Within RPBE, a (110)-oriented surface of Ga6InNi8Hf [No. 221] (remark: relaxed again to a volume 8% larger than its try's) is found to have a RPBE ΔE_ads(*C) of 2.29 eV. ZrCu4Cd [F-43m] was studied in RPBE, where its RPBE ΔE_ads(*C) equals 2.83 eV.